Q: What does HSEsol give for potassium gold chloride (KAuCl₃) (No. 139)?
A: The computed smallest direct band-gap energy E_g,dir is 1.26 eV, the computed E_g (with SOC) is 1.19 eV, the ρ_calc is 4.01 g cm⁻³ and the energy relative to the most stable decomposition products is 37 meV atom⁻¹.

Task: estimate the HSE06 result for Ag₂Zn(CO₃)₂ (No. 148).
Answer: computed smallest direct band-gap energy E_g,dir 3.56 eV

Q: What does HSE06 give for CaNbO2N (I212121)?
A: The computed smallest direct band-gap energy E_g,dir is 1.87 eV.

Q: What does HSE06 give for lithium magnesium indium phosphide (LiMgIn₂P₃) (No. 119)?
A: The computed smallest direct band-gap energy E_g,dir is 1.68 eV.

Q: What does HSE06 give for hilgardite-type Pb₂B₅O₉I?
A: The computed smallest direct band-gap energy E_g,dir is 4.15 eV.

Task: estimate the HSE06+D3 result for KAuCO₃ (No. 51).
Answer: computed smallest direct band-gap energy E_g,dir 1.85 eV, ρ_calc 5.52 g cm⁻³ and energy relative to the most stable decomposition products 22 meV atom⁻¹

When KIO3 (P1) is measured, the optical gap is 4.02 eV (single crystal, 298 K, optical absorption edge).
Q: What does HSE06 give for KIO3 (R3c)?
A: The computed smallest direct band-gap energy E_g,dir is 4.08 eV.

Q: What does r2SCAN+rVV10 give for LiHoO2 (P21/c) (remark: 4f levels left out)?
A: The computed smallest direct band-gap energy E_g,dir is 4.74 eV.